DFT results

A (001)-oriented surface of W6NbTa5 [Immm] (13.6 Å thick layer) was studied in HSE06 (remark: doubtful: it includes the strain energy of another functional's geometry), where its γ_surf equals 3.20 J/m^2. A (010)-oriented surface of V2Co2O7 [C2/m] (12.7 Å thick layer) was studied in HSE06, where its γ_surf equals 0.50 J/m^2. Within HISS+SOC, a (001)-oriented surface of RuTa2 [I4/mmm] (9.7 Å thick layer) (remark: doubtful: it includes the strain energy of another functional's geometry) is found to have a γ_surf of 4.43 J/m^2. The (110) surface of VMo4Ir5 [P4/mmm] (7.7 Å film) was studied in r2SCAN+SOC (remark: doubtful: it includes the strain energy of another functional's geometry), where its γ_surf equals 3.31 J/m^2. A (010)-oriented surface of Pd4Pt3Hf [Immm] (4.0 Å thick layer) was studied in PBEsol, where its γ_surf equals 2.15 J/m^2. A (100)-oriented surface of GaIn4As2Sb3 [I-4m2] (6.7 Å thick layer) was studied in PET-MAD-S 1.6 (machine-learned potential), where its γ_surf equals 0.52 J/m^2. Within HISS, a (001)-oriented surface of HgP2 [P43212] (19.6 Å thick layer) (remark: doubtful: it includes the strain energy of another functional's geometry) is found to have a γ_surf of 0.41 J/m^2. Within LDA, a (11-20)-oriented surface of AlBN2 [R3m] (8.5 Å thick layer) (remark: doubtful: it includes the strain energy of another functional's geometry) is found to have a γ_surf of 1.52 J/m^2. A (10-10)-oriented surface of Ti3Zr3GeSi2 [P-62m] (18.2 Å thick layer) was studied in r²SCAN, where its γ_surf equals 2.45 J/m^2. Within HISS, a (010)-oriented surface of Zn4CdS5 [Imm2] (9.6 Å thick layer) (remark: doubtful: it includes the strain energy of another functional's geometry) is found to have a γ_surf of 0.50 J/m^2. A (110)-oriented surface of AlYO3 [Pmc21] (11.8 Å thick layer) was studied in HSE06, where its γ_surf equals 1.46 J/m^2. Within HSE12, a (11-20)-oriented surface of GaCr2C [R-3m] (4.3 Å thick layer) (remark: doubtful: it includes the strain energy of another functional's geometry) is found to have a γ_surf of 2.04 J/m^2. Within SevenNet-0 (machine-learned potential), a (10-10)-oriented surface of AuNi2PtSc4 [R-3m] (3.9 Å thick layer) is found to have a γ_surf of 1.15 J/m^2. Within HSE06, the (11-20) surface of YScAu2Ga2 [P-3m1] (8.8 Å film) (remark: doubtful: it includes the strain energy of another functional's geometry) is found to have a γ_surf of 1.53 J/m^2. Within r²SCAN, a (10-10)-oriented surface of In2AgSc3 [P-3m1] (8.5 Å thick layer) is found to have a γ_surf of 1.21 J/m^2. The (101) surface of Ti3WCo2 [P4/mmm] (11.5 Å film) was studied in r²SCAN, where its γ_surf equals 2.82 J/m^2. A (11-20)-oriented surface of ErRbO2 [R-3m] (5.2 Å thick layer) was studied in MACE-MPA-0+D3(BJ) (machine-learned potential), where its γ_surf equals 1.24 J/m^2. A (110)-oriented surface of InIrY2 [P4/mmm] (9.7 Å thick layer) was studied in HISS (remark: doubtful: it includes the strain energy of another functional's geometry), where its γ_surf equals 1.05 J/m^2. Within N12-SX, a (10-10)-oriented surface of TiMgN2 [R-3m] (3.5 Å thick layer) (remark: doubtful: it includes the strain energy of another functional's geometry) is found to have a γ_surf of 2.44 J/m^2. A (110)-oriented surface of AgAuScY [P4mm] (9.7 Å thick layer) was studied in r2SCAN+SOC, where its γ_surf equals 1.12 J/m^2. Within PBEsol, a (11-20)-oriented surface of Mg3N2 [R-3c] (5.4 Å thick layer) is found to have a γ_surf of 1.59 J/m^2. Within r²SCAN, a (10-11)-oriented surface of Ru7Ta6 [R-3m] (8.7 Å thick layer) is found to have a γ_surf of 2.68 J/m^2. A (10-10)-oriented surface of Al6CoGe2 [P-62m] (11.5 Å thick layer) was studied in HSE06 (remark: doubtful: it includes the strain energy of another functional's geometry), where its γ_surf equals 0.83 J/m^2. The (101) surface of Nb2Pd [I4/mcm] (4.0 Å film) was studied in r²SCAN, where its γ_surf equals 2.05 J/m^2.